Calculated properties

Cmc21 WP2(111) on Fm-3m Ir2P(111) by r2SCAN+rVV10 → work of separation 3.10 J/m², shortest distance across 2.20 Å, contact potential -0.40 eV
Mo(110)/V-ended A15-type V3Si(111) by r2SCAN+rVV10 → work of separation 4.66 J/m², work of adhesion (at most twice the metal's surface energy) 4.66 J/m², contact angle 67 degrees, spacing 1.88 Å
crystalline Ta3HfN4–a-Al2O3 interface, with 4.5 interfacial O atoms per nm² by r2SCAN meta-GGA (remark: a learned potential made the glass) → work function of the parted electrode 5.572 eV
Pca2_1 ZrO2(100)/Im-3m Nb(100) by r2SCAN+rVV10 (remark: an idealized interface; this method failed its lab check) → inverse interface capacitance with frozen ions -2.0 m²/F, added equivalent oxide thickness with frozen ions -0.7 Å
Fd-3m HfW2(110)/Ia-3 Y2O3(110) by r2SCAN+rVV10 → shortest distance across 1.94 Å, interface dipole 1.89 eV
amorphous Ga0.7Mg0.3O1.16N0.13 on Si by dielectric-dependent PBE0 (remark: a learned potential made the glass; this method failed its lab check) → calculated insulator gap 4.572 eV
film of WRh3 on InGaP2(001) by r2SCAN with HSE06 band edges (remark: this method failed its lab check) → electron barrier 0.90 eV, hole barrier 0.83 eV
amorphous Y0.9Be0.1O1.45 on GaN by r2SCAN meta-GGA (remark: a learned potential made the glass) → insulator density 4.859 g/cm³, insulator's optical permittivity 3.717
amorphous Zr1O1.22N0.52 on Si3Ge by r2SCAN meta-GGA (remark: a learned potential made the glass; this method failed its lab check) → insulator density 5.437 g/cm³, insulator's optical permittivity 5.655
film of Ho on ZnTe(110) by r2SCAN with HSE06 band edges (remark: this method failed a lab check: a barrier's change between two contacts on one III–V crystal; this method failed a lab check: a barrier's change between two nitrides or other such compounds on Si or Ge; 4f levels left out) → electron barrier 0.48 eV, hole barrier 1.48 eV
Im-3m Mo(100)/Cc BiScO3(010) by r2SCAN+rVV10 → shortest distance across 1.93 Å
C2/m Sc2Si2O7(010)/R3m Sb2TeSe2(0001) heterointerface by r2SCAN+rVV10 with HSE06 band edges → valence offset (film less substrate) -2.21 eV, conduction offset (film less substrate) 3.67 eV